Simulation summary

| crystal | case | functional | remark | O 1s XPS binding energy shift (initial-state approximation) referenced to the mean of all O sites in the defect-free film [eV] | initial-state chemical shift of the O 1s XPS binding energy from the same atom's defect-free value [eV] |
|---|---|---|---|---|---|
| a-In–Ga–Zn–O with cation ratio In:Ga:Zn = 4:1:1 | O atom (bonded to 4 In; 3.94 Å from the defect) at an O vacancy with one H 4.0 Å away (charge -1; as H on metal; the missing O was bonded to 4 In; the metals nearest to the vacant site are In at 1.7 Å, In at 1.9 Å, In at 2.0 Å, Zn at 3.7 Å and Ga at 3.8 Å) | r2SCAN | not checked against measurements; a learned potential made the glass; metals trap two of the electrons, and in HSE06 such forms are almost never as stable as charge +1; without the cell's charged background, about 0.2 eV higher per unit of positive charge; with the core hole its sign may differ | -0.04 | 0.01 |
| amorphous In-Ga-Zn oxide (In:Ga:Zn = 5:1:6) | O atom (bonded to 2 In and 1 Zn; 3.21 Å from the defect) at an O vacancy (charge 0; the missing O was bonded to 4 Zn; nearest metals Zn at 1.5 Å, Zn at 1.6 Å, Zn at 1.7 Å, Zn at 2.9 Å and Zn at 3.2 Å) | r2SCAN | not checked against measurements; a learned potential made the glass; with the core hole its sign may differ | -0.51 | 0.09 |
| amorphous indium-gallium oxide (1:5 In:Ga) | O atom (bonded to 1 In and 2 Ga; 2.63 Å from the defect) at interstitial H (charge +1; as a hydroxyl; nearest metals Ga at 2.3 Å, Ga at 2.5 Å, Ga at 2.5 Å, Ga at 2.7 Å and Ga at 3.2 Å) | r2SCAN | not checked against measurements; a learned potential made the glass; without the cell's charged background, about 0.2 eV higher per unit of positive charge; with the core hole its sign may differ | -0.10 | -0.07 |
| a-In–Ga–Zn–O with cation ratio In:Ga:Zn = 2:1:1 | O atom (neighbours In at 2.05 Å (which has 5 O), In at 2.09 Å (6 O), In at 2.29 Å (4 O); 2.26 Å from the defect) at an O vacancy with one H 3.4 Å away (charge -1; as H on metal; the missing O was bonded to 3 In and 1 Zn; the metals nearest to the vacant site are Ga at 1.6 Å, In at 1.7 Å, In at 2.4 Å, Zn at 3.0 Å and In at 3.6 Å) | r2SCAN | not checked against measurements; a learned potential made the glass; metals trap two of the electrons, and in HSE06 such forms are almost never as stable as charge +1; without the cell's charged background, about 0.2 eV higher per unit of positive charge; with the core hole its sign may differ | -0.61 | -0.83 |
| amorphous gallium-zinc oxide (2:1 Ga:Zn) | O atom (bonded to 2 Ga and 1 Zn; 2.79 Å from the defect) at an O vacancy holding one H (charge +1; as H on metal; the missing O was bonded to 2 Ga and 1 Zn; nearest metals Ga at 1.7 Å, Zn at 1.8 Å, Ga at 3.0 Å, Zn at 3.3 Å and Ga at 3.5 Å) | r2SCAN | not checked against measurements; a learned potential made the glass; without the cell's charged background, about 0.2 eV higher per unit of positive charge; with the core hole its sign may differ | 0.07 | -0.05 |
| a-In–Ga–Zn–O with cation ratio In:Ga:Zn = 1:3:2 | O atom (bonded to 1 In, 1 Ga and 1 Zn; 2.84 Å from the defect) at an O vacancy holding one H (charge -1; as H on metal; the missing O was bonded to 2 In, 1 Ga and 1 Zn; nearest metals Ga at 2.1 Å, In at 2.2 Å, Zn at 2.2 Å, In at 2.4 Å and Zn at 3.2 Å) | r2SCAN | not checked against measurements; a learned potential made the glass; it may ionize in a larger cell; metals trap two of the electrons, and in HSE06 such forms are almost never as stable as charge +1; without the cell's charged background, about 0.2 eV higher per unit of positive charge; with the core hole its sign may differ | -0.38 | -0.04 |
| amorphous-phase In2O3 | O atom (bonded to 3 In; to 4 In without the defect; 3.02 Å from the defect) at an O vacancy (charge 0; the missing O was bonded to 4 In; nearest metals In at 1.9 Å, In at 2.1 Å, In at 2.3 Å, In at 2.8 Å and In at 3.9 Å) | r2SCAN | not checked against measurements; a learned potential made the glass; the structure isn't a minimum in HSE06; it may ionize in a larger cell; with the core hole its sign may differ | 0.03 | -0.26 |
| amorphous gallium-zinc oxide (1:2 Ga:Zn) | O atom (neighbours Zn at 1.89 Å (which has 3 O), Zn at 1.95 Å (5 O), Zn at 1.98 Å (5 O); 3.06 Å from the defect) at interstitial H (charge -1; as H on metal; nearest metals Zn at 1.6 Å, Zn at 1.6 Å, Ga at 3.0 Å, Zn at 3.5 Å and Zn at 3.6 Å) | r2SCAN | not checked against measurements; a learned potential made the glass; usually not the lowest form at this charge; includes a lasting rearrangement of the glass; without the cell's charged background, about 0.2 eV higher per unit of positive charge; with the core hole its sign may differ | -0.73 | -0.64 |
| amorphous gallium-zinc oxide (1:5 Ga:Zn) | O atom (bonded to 4 Zn; 2.94 Å from the defect) at an O vacancy holding one H (charge -1; as H on metal; the missing O was bonded to 4 Zn; nearest metals Zn at 1.6 Å, Zn at 1.8 Å, Zn at 2.1 Å, Zn at 2.3 Å and Zn at 3.1 Å) | r2SCAN | not checked against measurements; a learned potential made the glass; it may ionize in a larger cell; metals trap two of the electrons, and in HSE06 such forms are almost never as stable as charge +1; without the cell's charged background, about 0.2 eV higher per unit of positive charge; with the core hole its sign may differ | -0.34 | -0.37 |
| amorphous-phase Ga2O3 | O atom (bonded to 3 Ga; 3.12 Å from the defect) at interstitial H (charge -1; as H on metal; nearest metals Ga at 1.5 Å, Ga at 2.4 Å, Ga at 3.1 Å, Ga at 3.2 Å and Ga at 3.3 Å) | r2SCAN | not checked against measurements; a learned potential made the glass; usually not the lowest form at this charge; without the cell's charged background, about 0.2 eV higher per unit of positive charge; with the core hole its sign may differ | -0.46 | -0.09 |
| a-In–Ga–Zn–O with cation ratio In:Ga:Zn = 2:1:2 | O atom (bonded to 2 In and 1 Ga; 3.34 Å from the defect) at an O vacancy holding two H (charge 0; as two H on metals; the missing O was bonded to 3 In and 1 Zn; nearest metals In at 2.0 Å, Zn at 2.1 Å, In at 2.2 Å, In at 2.3 Å and Zn at 3.6 Å) | r2SCAN | not checked against measurements; a learned potential made the glass; with the core hole its sign may differ | -0.03 | -0.10 |
| amorphous indium-zinc oxide (1:2 In:Zn) | O atom (bonded to 1 In and 3 Zn; 3.13 Å from the defect) at an O vacancy with one H 4.2 Å away (charge -1; as H on metal; the missing O was bonded to 2 In and 2 Zn; the metals nearest to the vacant site are In at 1.6 Å, Zn at 2.0 Å, Zn at 2.5 Å, In at 3.1 Å and Zn at 3.3 Å) | r2SCAN | not checked against measurements; a learned potential made the glass; it may ionize in a larger cell; metals trap two of the electrons, and in HSE06 such forms are almost never as stable as charge +1; without the cell's charged background, about 0.2 eV higher per unit of positive charge; with the core hole its sign may differ | 0.61 | 0.30 |
| amorphous indium-zinc oxide (1:1 In:Zn) | O atom (bonded to 1 In and 3 Zn; 3.38 Å from the defect) at an O vacancy (charge +2; the missing O was bonded to 1 In and 2 Zn; nearest metals Zn at 2.0 Å, In at 2.1 Å, Zn at 2.4 Å, Zn at 3.4 Å and Zn at 3.4 Å) | r2SCAN | not checked against measurements; a learned potential made the glass; includes a lasting rearrangement of the glass; without the cell's charged background, about 0.2 eV higher per unit of positive charge; with the core hole its sign may differ | 0.49 | 0.39 |
| a-In–Ga–Zn–O with cation ratio In:Ga:Zn = 2:3:1 | O atom (bonded to 2 In and 1 Ga; 3.38 Å from the defect) at interstitial H (charge +1; as a hydroxyl; nearest metals Ga at 2.5 Å, In at 2.6 Å, In at 2.8 Å, In at 2.8 Å and In at 3.1 Å) | r2SCAN | not checked against measurements; a learned potential made the glass; without the cell's charged background, about 0.2 eV higher per unit of positive charge; with the core hole its sign may differ | -0.11 | 0.33 |
| a-In–Ga–Zn–O with cation ratio In:Ga:Zn = 1:2:1 | O atom (bonded to 2 In and 2 Ga; 3.93 Å from the defect) at interstitial H (charge -1; as a hydroxyl; nearest metals Zn at 2.3 Å, Ga at 2.6 Å, In at 2.7 Å, In at 2.7 Å and In at 2.8 Å) | r2SCAN | not checked against measurements; a learned potential made the glass; metals trap two of the electrons, and in HSE06 such forms are almost never as stable as charge +1; includes a lasting rearrangement of the glass; without the cell's charged background, about 0.2 eV higher per unit of positive charge; with the core hole its sign may differ | 0.80 | 0.00 |
| amorphous gallium-zinc oxide (5:1 Ga:Zn) | O atom (bonded to 2 Ga and 1 Zn; 3.42 Å from the defect) at an O vacancy (charge 0; the missing O was bonded to 1 Ga and 2 Zn; nearest metals Ga at 1.5 Å, Zn at 1.6 Å, Zn at 2.5 Å, Ga at 3.2 Å and Ga at 3.5 Å) | r2SCAN | not checked against measurements; a learned potential made the glass; with the core hole its sign may differ | 0.23 | -0.16 |
| amorphous indium-gallium oxide (3:1 In:Ga) | O atom (bonded to 3 In; 4.00 Å from the defect) at interstitial H (charge +1; as a hydroxyl; nearest metals Ga at 2.4 Å, In at 2.6 Å, In at 2.7 Å, In at 2.8 Å and In at 3.1 Å) | r2SCAN | not checked against measurements; a learned potential made the glass; without the cell's charged background, about 0.2 eV higher per unit of positive charge; with the core hole its sign may differ | -0.43 | 0.03 |
| amorphous In-Ga-Zn oxide (In:Ga:Zn = 1:3:6) | O atom (neighbours Ga at 1.82 Å (which has 4 O), Zn at 1.91 Å (4 O), In at 2.08 Å (4 O); 3.29 Å from the defect) at an O vacancy holding two H (charge 0; as two H on metals; the missing O was bonded to 4 Zn; nearest metals Zn at 1.8 Å, Zn at 2.1 Å, Zn at 2.4 Å, Zn at 2.8 Å and Ga at 3.4 Å) | r2SCAN | not checked against measurements; a learned potential made the glass; with the core hole its sign may differ | 0.35 | 0.30 |
| a-In–Ga–Zn–O with cation ratio In:Ga:Zn = 3:2:1 | O atom (bonded to 1 In, 2 Ga and 1 Zn; 2.34 Å from the defect) at an O vacancy holding one H (charge -1; as H on metal; the missing O was bonded to 1 In, 2 Ga and 1 Zn; nearest metals Ga at 1.8 Å, Ga at 2.2 Å, In at 2.5 Å, Ga at 3.0 Å and Zn at 3.2 Å) | r2SCAN | not checked against measurements; a learned potential made the glass; it may ionize in a larger cell; metals trap two of the electrons, and in HSE06 such forms are almost never as stable as charge +1; includes a lasting rearrangement of the glass; without the cell's charged background, about 0.2 eV higher per unit of positive charge; with the core hole its sign may differ | 0.69 | 0.61 |
| amorphous gallium-zinc oxide (1:1 Ga:Zn) | O atom (neighbours Ga at 1.80 Å (which has 4 O), Zn at 1.91 Å (4 O), Zn at 1.91 Å (4 O); 3.32 Å from the defect) at an O vacancy (charge +2; the missing O was bonded to 1 Ga and 2 Zn; nearest metals Zn at 2.5 Å, Zn at 2.5 Å, Ga at 2.8 Å, Ga at 3.1 Å and Ga at 3.4 Å) | r2SCAN | not checked against measurements; a learned potential made the glass; includes a lasting rearrangement of the glass; without the cell's charged background, about 0.2 eV higher per unit of positive charge; with the core hole its sign may differ | -0.39 | -0.86 |
| amorphous InGaZnO4 of low density (5.24 g/cm³) | O atom (bonded to 1 In and 2 Ga; 2.51 Å from the defect) at an O vacancy holding one H (charge -1; as H on metal; the missing O was bonded to 1 In, 1 Ga and 1 Zn; nearest metals Ga at 1.5 Å, Zn at 1.7 Å, In at 2.3 Å, Zn at 3.0 Å and Zn at 3.3 Å) | r2SCAN | not checked against measurements; a learned potential made the glass; it may ionize in a larger cell; metals trap two of the electrons, and in HSE06 such forms are almost never as stable as charge +1; without the cell's charged background, about 0.2 eV higher per unit of positive charge; with the core hole its sign may differ | 0.37 | -0.06 |
| a-In–Ga–Zn–O with cation ratio In:Ga:Zn = 1:4:1 | O atom (bonded to 3 Ga; 3.06 Å from the defect) at an O vacancy holding one H (charge -1; as H on metal; the missing O was bonded to 1 In and 3 Ga; nearest metals Ga at 1.8 Å, Ga at 2.0 Å, In at 2.5 Å, Ga at 2.5 Å and Ga at 3.1 Å) | r2SCAN | not checked against measurements; a learned potential made the glass; metals trap two of the electrons, and in HSE06 such forms are almost never as stable as charge +1; without the cell's charged background, about 0.2 eV higher per unit of positive charge; with the core hole its sign may differ | -0.80 | -0.43 |
| amorphous In-Ga oxide (In:Ga = 2:1) | O atom (bonded to 4 In; 2.58 Å from the defect) at an O vacancy holding one H (charge +1; as H on metal; the missing O was bonded to 3 In and 1 Ga; nearest metals In at 2.2 Å, In at 2.2 Å, In at 2.2 Å, Ga at 2.3 Å and Ga at 4.0 Å) | r2SCAN | not checked against measurements; a learned potential made the glass; without the cell's charged background, about 0.2 eV higher per unit of positive charge; with the core hole its sign may differ | -0.08 | 0.12 |
| amorphous In-Ga-Zn oxide (In:Ga:Zn = 1:1:4) | O atom (bonded to 4 Zn; 3.33 Å from the defect) at an O vacancy (charge 0; the missing O was bonded to 4 Zn; nearest metals Zn at 1.6 Å, Zn at 1.7 Å, Zn at 1.8 Å, Zn at 1.8 Å and Ga at 3.5 Å) | r2SCAN | not checked against measurements; a learned potential made the glass; with the core hole its sign may differ | 0.01 | -0.05 |
| amorphous In-Ga oxide (In:Ga = 1:1) | O atom (bonded to 4 In; 2.91 Å from the defect) at an O vacancy with one H 2.6 Å away (charge -1; as H on metal; the missing O was bonded to 2 In and 1 Ga; the metals nearest to the vacant site are Ga at 1.6 Å, In at 1.9 Å, In at 2.0 Å, Ga at 3.6 Å and In at 3.7 Å) | r2SCAN | not checked against measurements; a learned potential made the glass; metals trap two of the electrons, and in HSE06 such forms are almost never as stable as charge +1; without the cell's charged background, about 0.2 eV higher per unit of positive charge; with the core hole its sign may differ | -0.46 | -0.07 |
| amorphous In-Zn oxide (In:Zn = 1:5) | O atom (bonded to 2 In and 2 Zn; 3.71 Å from the defect) at an O vacancy holding one H (charge +1; as H on metal; the missing O was bonded to 2 In and 2 Zn; nearest metals Zn at 2.0 Å, In at 2.2 Å, Zn at 2.3 Å, In at 2.4 Å and In at 2.8 Å) | r2SCAN | not checked against measurements; a learned potential made the glass; without the cell's charged background, about 0.2 eV higher per unit of positive charge; with the core hole its sign may differ | -0.19 | 0.15 |
| amorphous In-Ga-Zn oxide (In:Ga:Zn = 5:1:3) | O atom (bonded to 1 In and 3 Zn; 3.35 Å from the defect) at interstitial H (charge +1; as a hydroxyl; nearest metals In at 2.5 Å, In at 2.6 Å, Zn at 2.6 Å, In at 2.7 Å and Zn at 2.7 Å) | r2SCAN | not checked against measurements; a learned potential made the glass; without the cell's charged background, about 0.2 eV higher per unit of positive charge; with the core hole its sign may differ | -0.12 | -0.07 |
| amorphous indium-zinc oxide (5:1 In:Zn) | O atom (bonded to 4 In; 3.99 Å from the defect) at an O vacancy (charge +2; the missing O was bonded to 4 In; nearest metals In at 2.4 Å, In at 2.4 Å, In at 2.5 Å, In at 2.6 Å and Zn at 3.7 Å) | r2SCAN | not checked against measurements; a learned potential made the glass; without the cell's charged background, about 0.2 eV higher per unit of positive charge; with the core hole its sign may differ | -0.10 | 0.24 |
| a-In–Ga–Zn–O with cation ratio In:Ga:Zn = 3:1:2 | O atom (neighbours Zn at 1.94 Å (which has 4 O), In at 2.08 Å (6 O), In at 2.21 Å (6 O), In at 2.28 Å (6 O); 2.69 Å from the defect) at interstitial H (charge -1; as H on metal; nearest metals In at 1.8 Å, Zn at 2.0 Å, Ga at 2.7 Å, In at 2.8 Å and Zn at 2.9 Å) | r2SCAN | not checked against measurements; a learned potential made the glass; usually not the lowest form at this charge; includes a lasting rearrangement of the glass; without the cell's charged background, about 0.2 eV higher per unit of positive charge; with the core hole its sign may differ | -0.45 | -0.36 |
| a-In–Ga–Zn–O with cation ratio In:Ga:Zn = 3:1:1 | O atom (bonded to 3 In and 1 Ga; 2.77 Å from the defect) at an O vacancy holding two H (charge +2; as one H on metal and a hydroxyl; the missing O was bonded to 4 In; nearest metals In at 2.1 Å, In at 2.5 Å, In at 2.6 Å, In at 3.1 Å and In at 3.7 Å) | r2SCAN | not checked against measurements; a learned potential made the glass; without the cell's charged background, about 0.2 eV higher per unit of positive charge; with the core hole its sign may differ | 0.86 | 0.23 |
| amorphous indium-gallium oxide (1:2 In:Ga) | O atom (bonded to 2 In and 1 Ga; 3.83 Å from the defect) at an O vacancy (charge +2; the missing O was bonded to 1 In and 2 Ga; nearest metals Ga at 2.0 Å, Ga at 2.3 Å, In at 2.5 Å, Ga at 2.9 Å and Ga at 3.1 Å) | r2SCAN | not checked against measurements; a learned potential made the glass; without the cell's charged background, about 0.2 eV higher per unit of positive charge; with the core hole its sign may differ | 0.30 | 0.22 |
| amorphous indium-zinc oxide (2:1 In:Zn) | O atom (bonded to 4 In; 3.34 Å from the defect) at an O vacancy holding one H (charge -1; as H on metal; the missing O was bonded to 3 In; nearest metals In at 1.7 Å, In at 1.9 Å, In at 2.2 Å, In at 3.3 Å and In at 3.7 Å) | r2SCAN | not checked against measurements; a learned potential made the glass; it may ionize in a larger cell; metals trap two of the electrons, and in HSE06 such forms are almost never as stable as charge +1; without the cell's charged background, about 0.2 eV higher per unit of positive charge; with the core hole its sign may differ | -0.11 | -0.16 |